Simulation summary

Ba3Rh2BiO9 (P-3m1); mTASK; maximum site-projected spin moment: 0.966 μ_B